Calculated properties

r2SCAN gives Hf3FeC in Cmcm a ρλ along the worst axis of 60.3 ×10⁻¹⁶ Ω m².
r2SCAN gives ScHf3P4 in P2/c, monoclinic a ρλ along the worst axis of 16.9 ×10⁻¹⁶ Ω m².
r2SCAN gives CaScOsO6 in P-31c, trigonal a ρλ along the worst axis of 168 ×10⁻¹⁶ Ω m² and a spin polarisation of the current of 100 %.
r2SCAN gives Y4NiIn3 in P4/mmm, tetragonal a ρλ along the worst axis of 26.6 ×10⁻¹⁶ Ω m².
r2SCAN predicts that MgAl5 in P1, triclinic has a ρλ along the worst axis of 7.00 ×10⁻¹⁶ Ω m².
r2SCAN gives Sc3PtGa3Ge2 in P-62m, hexagonal a ρλ along the worst axis of 22.2 ×10⁻¹⁶ Ω m².
r2SCAN gives BaPtCu2 in R3m, rhombohedral a ρλ along the worst axis of 35.2 ×10⁻¹⁶ Ω m².
r2SCAN predicts that Cr4Mn2Zn3N3 in C2/c, monoclinic has a ρλ along the worst axis of 443 ×10⁻¹⁶ Ω m².
r2SCAN gives Am2O2Se in P-3m1, trigonal a ρλ along the worst axis of 46.6 ×10⁻¹⁶ Ω m² and a spin polarisation of the current of 100 %.
r2SCAN predicts that VNi12Sb3 in P4/mmm has a ρλ along the worst axis of 20.8 ×10⁻¹⁶ Ω m² and a spin polarisation of the current of 29 %.
r2SCAN+rVV10 gives Ba2Ag3InBi4 in P-4m2, tetragonal a ρλ along the worst axis of 997 ×10⁻¹⁶ Ω m².
r2SCAN predicts that CaY3Zr2N6 in C2/m, monoclinic has a ρλ along the worst axis of 34.6 ×10⁻¹⁶ Ω m².